| Formula | Space group | Functional | ρ [g cm⁻³] | Decomposition energy ΔE_d (compound minus competing phases) [meV/atom] | Crystal binding energy relative to isolated atoms [eV/atom] | N(E_F) [per eV per atom] |
|---|---|---|---|---|---|---|
| Sc2Ir2B | P4/mbm | DFT-r2SCAN | 10.81 | 280 | 6.44 | 0.36 |
| Cu2AgP2 | #1 | r2SCAN+rVV10 | 6.42 | 87 | 3.73 | 0.12 |